Simulation summary

MoS4Se2Te2W3 in P3m1, trigonal, neutral vacancy on the Mo sublattice (V_Mo), periodic cell with 48 atoms; SCAN+rVV10 (remark: doubtful: the moment doesn't fit the electron count, so bands are partly filled on this k-mesh); total spin moment ms of the cell 1.599 μ_B; largest atomic spin magnetic moment 0.345 μ_B
C6Si5Sn in P-4m2, tetragonal, neutral vacancy on the C sublattice (V_C) (site 2 of 3), periodic cell with 48 atoms; DFT (LDA) (remark: doubtful); total spin moment ms of the cell 0.004 μ_B
CoFe9MnPt in P4mm, tetragonal, Al on the Fe site (Al_Fe) (site 2 of 6), 1 out of 18; DFT (r2SCAN) (remark: doubtful); total spin moment ms of the cell 58.54 μ_B
BeCdO2 in I-42d, tetragonal, N on the O site (N_O), 3.12% N substitution; DFT (PBEsol); total spin moment ms of the cell 1 μ_B; largest atomic spin magnetic moment 0.454 μ_B